Simulation summary

crystal & space group & method & result \\
\hline
YTa₃Se₆ & P6₃22 & r2SCAN & ⟨V_Bader⟩(Y) 15.7 Å3; ⟨V_Bader⟩(Ta) 14.9 Å3; ⟨V_Bader⟩(Se) 27.7 Å3 \\
Pt3In5Sn & C2/c & r2SCAN & plasma energy 6.24 eV; √⟨v_F²⟩ 9.62 ×10⁵ m/s; product of resistivity and mean free path 12.8 ×10⁻¹⁶ Ω m²; lowest Drude plasma frequency 6.06 eV; largest principal plasma frequency 6.34 eV; ρ × λ (best axis) 12.0 ×10⁻¹⁶ Ω m² \\
MnNi₆Al₅ & Cmmm & r2SCAN & resistivity–mean free path product along the worst axis 17.8 ×10⁻¹⁶ Ω m² \\
BaSr₃Co₄O₁₂ & P1 & r²SCAN+U & effective mass of electrons 22.00 m₀ \\